Formula  Space group  Theory  Result
YNb6Sn6  P6/mmm  r²SCAN  average atomic basin volume of yttrium from Bader analysis 16.6 Å³; average atomic basin volume of niobium from Bader analysis 17.6 Å³; average atomic basin volume of tin from Bader analysis 26.0 Å³
Sr2IrPd3Ge4  P-4m2  r²SCAN  average atomic basin volume of strontium from Bader analysis 17.8 Å³; average atomic basin volume of iridium from Bader analysis 23.4 Å³; average atomic basin volume of palladium from Bader analysis 21.0 Å³; average atomic basin volume of germanium from Bader analysis 18.1 Å³
Cs(C2HO4)(C2H2O4)·2H2O  P-1  r2SCAN+rVV10  average atomic basin volume of cesium from Bader analysis 33.1 Å³; average atomic basin volume of hydrogen from Bader analysis 1.5 Å³; average atomic basin volume of carbon from Bader analysis 4.7 Å³; average atomic basin volume of oxygen from Bader analysis 16.5 Å³
C7H8ClN3O4  Cc  r2SCAN+rVV10  average atomic basin volume of carbon from Bader analysis 8.6 Å³; average atomic basin volume of hydrogen from Bader analysis 4.5 Å³; average atomic basin volume of oxygen from Bader analysis 16.1 Å³; average atomic basin volume of nitrogen from Bader analysis 12.4 Å³; average atomic basin volume of chlorine from Bader analysis 29.5 Å³
VO(HPO4)·4H2O  P-1  r2SCAN+U+rVV10  average atomic basin volume of vanadium from Bader analysis 7.3 Å³; average atomic basin volume of hydrogen from Bader analysis 1.7 Å³; average atomic basin volume of phosphorus from Bader analysis 2.8 Å³; average atomic basin volume of oxygen from Bader analysis 15.7 Å³
Nb3SIBr6  P3m1  r2SCAN+rVV10  average atomic basin volume of niobium from Bader analysis 14.0 Å³; average atomic basin volume of sulfur from Bader analysis 25.6 Å³; average atomic basin volume of iodine from Bader analysis 35.6 Å³; average atomic basin volume of bromine from Bader analysis 30.5 Å³
CsRbNaBi  P-3m1  r2SCAN+rVV10  average atomic basin volume of cesium from Bader analysis 44.3 Å³; average atomic basin volume of rubidium from Bader analysis 34.6 Å³; average atomic basin volume of sodium from Bader analysis 15.1 Å³; average atomic basin volume of bismuth from Bader analysis 81.0 Å³
Na4CrRh3S8  R-3m  r²SCAN  average atomic basin volume of sodium from Bader analysis 9.0 Å³; average atomic basin volume of chromium from Bader analysis 9.8 Å³; average atomic basin volume of rhodium from Bader analysis 14.3 Å³; average atomic basin volume of sulfur from Bader analysis 24.3 Å³